compound & case & theory & remark & result \\
\hline
Si dangling bond with two Ge back bonds and one O back bond near the interface between a HfO₂/SiO₂ stack and Si₀.₇₅Ge₀.₂₅(001) strained to the Si lattice constant & 0.4 Å into the Si0.75Ge0.25 from interface 4, the lower (001) face of Si0.75Ge0.25 against SiO2, total charge 0, reaction: Si-H + NH3 → Si-NH2 + H2 & DFT-r2SCAN & one path at one site in one model; not checked against measurements & energy of the initial state with respect to a lone neutral passivated site and a free NH₃ molecule -1.51 eV; transition-state energy relative to the isolated neutral passivated site and gas-phase NH₃ 1.24 eV \\
a Si dangling bond (backed by two Si and one O) near the interface of HfO2/SiO2 on Si(001) & 0.6 Å into the Si from interface 1, the upper (001) face of Si against SiO2, total charge 0, reaction: Si-H + NH3 → Si-NH2 + H2 & DFT-HSE06 & one path at one site in one model; not checked against measurements & energy of the initial state with respect to a lone neutral passivated site and a free NH₃ molecule 0.62 eV; transition-state energy relative to the isolated neutral passivated site and gas-phase NH₃ 2.05 eV; final-state energy E_FS measured from the neutral passivated site and gas-phase NH₃ at infinite separation 0.61 eV \\